Computed values

compound & symmetry & theory & mixing enthalpy with respect to Cmc21 PtCuPS$_2$ and Cmc21 PtCuAsS$_2$ [meV per atom] \\
\hline
Pt$_2$Cu$_2$AsPS$_4$ & Cm & HSE06 & 4.586 \\